Computed values

crystal & system & method & remark & result \\
\hline
amorphous InGaZnO$_4$ film surface with an areal OH density of 6.9/nm² & reaction Ru(tmm)(CO)3 → Ru(tmm)(CO)2* + CO (Ru(tmm)(CO)3 = tricarbonyl(trimethylenemethane)ruthenium), 1.16 nm² supercell, gas pressure 10 Pa & transition-state theory on optB88-vdW//r²SCAN+rVV10 & not checked against measurements; one patch of a glass that a learned potential made; the slab has a lower form; with estimated vibrations & Arrhenius activation energy for product desorption into the gas phase at 250 °C 0.15 eV; common logarithm of k$_{des}$ in s⁻¹ for the volatile product at 250 °C 12.5 \\
amorphous SiO2 with 4.1 OH per nm² & reaction [C2H3O2]* + MoF6 → F* + [C2H3O2]MoF5 at a full inhibitor layer of acetic acid (bound by AcOH + OH* → C2H3O2* + H2O; 3.4 per nm²), less one molecule per cell,, 1.45 nm² cell, gas at 10 Pa & transition-state theory on r²SCAN+rVV10 & not checked against measurements; one patch of a glass that a learned potential made; the slab has a lower form; with estimated vibrations & Arrhenius activation energy for product desorption into the gas phase at 400 °C 0.90 eV; log10 of the pre-exponential of the product desorption step in s⁻¹ at 400 °C 19.0; common logarithm of k$_{des}$ in s⁻¹ for the volatile product at 400 °C 12.3 \\
a-HfO$_2$ surface covered with fluorine at 6.7 atoms/nm² & reaction F* + BuSH → SBu* + HF (BuSH = butanethiol), 1.19 nm² supercell, gas pressure 10 Pa & transition-state theory on optB88-vdW//r²SCAN+rVV10 & not checked against measurements; one patch of a glass that a learned potential made; other bonds change too; the slab has a lower form & Arrhenius activation energy for product desorption into the gas phase at 250 °C 1.13 eV; common logarithm of k$_{des}$ in s⁻¹ for the volatile product at 250 °C 5.3 \\
β-Si$_3$N$_4$(0001) with 6.0 OH/nm² and 6.0 NH/nm² & reaction O-H* + HfI4 → O-HfI3* + HI, 1.50 nm² supercell, gas pressure 10 Pa & transition-state theory on r²SCAN+rVV10 & not checked against measurements; the slab has a lower form & Arrhenius activation energy for product desorption into the gas phase at 250 °C 0.34 eV; log10 of the pre-exponential of the product desorption step in s⁻¹ at 250 °C 14.6; common logarithm of k$_{des}$ in s⁻¹ for the volatile product at 250 °C 11.4 \\
amorphous Al$_2$O$_3$ film surface with an areal OH density of 7.2/nm² & reaction [CH3O3S]* + MoCl5 → Cl* + [CH3O3S]MoCl4 at a full inhibitor layer of methanesulfonic acid (bound by MeSO3H + OH* → CH3SO3* + H2O; 3.6 per nm²), 1.11 nm² supercell, gas pressure 10 Pa & transition-state theory on optB88-vdW//r²SCAN+rVV10 & not checked against measurements; in the adsorbed product the ligand only bridges to the surface; one patch of a glass that a learned potential made; the slab has a lower form; with estimated vibrations & Arrhenius activation energy for product desorption into the gas phase at 400 °C 1.46 eV; common logarithm of k$_{des}$ in s⁻¹ for the volatile product at 400 °C 9.8 \\
amorphous TiO$_2$ film surface with an areal OH density of 4.1/nm² & reaction O-H* + MoOCl4 → O-MoOCl3* + HCl, 1.46 nm² supercell, gas pressure 10 Pa & transition-state theory on HSE06-D3(BJ)//r²SCAN+rVV10 & not checked against measurements; one patch of a glass that a learned potential made; with estimated vibrations & Arrhenius activation energy for product desorption into the gas phase at 250 °C 0.39 eV; common logarithm of k$_{des}$ in s⁻¹ for the volatile product at 250 °C 12.2 \\
amorphous Ta2O5 with 4.7 OH per nm² & reaction O-H* + Hf(OiPr)4 → O-Hf(OiPr)3* + iPrOH (Hf(OiPr)4 = tetraisopropoxohafnium), 1.27 nm² cell, gas at 10 Pa & transition-state theory on HSE06-D3(BJ)//r²SCAN+rVV10 & not checked against measurements; an upper limit; one patch of a glass that a learned potential made; the path is probably at a poor site; the slab has a lower form & Arrhenius activation energy for product desorption into the gas phase at 250 °C 0.53 eV; common logarithm of k$_{des}$ in s⁻¹ for the volatile product at 250 °C 11.9 \\
Cu native-oxide surrogate, Cu$_2$O(100) with 5.6 bridging OH per square nanometer & reaction Ru(EtCp)2 → C14H17Ru* + H* (by C-H scission, and then H2O leaves to the gas; Ru(EtCp)2 = bis(ethylcyclopentadienyl)ruthenium) at a full inhibitor layer of aniline (bound by aniline + OH* → C6H6N* + H2O; 4.2 per nm²), less one molecule per cell,, 1.43 nm² supercell, gas pressure 10 Pa & transition-state theory on rev-vdW-DF2//r²SCAN+rVV10 & not checked against measurements; with estimated vibrations & Arrhenius activation energy for product desorption into the gas phase at 250 °C 0.85 eV; common logarithm of k$_{des}$ in s⁻¹ for the volatile product at 250 °C 8.2 \\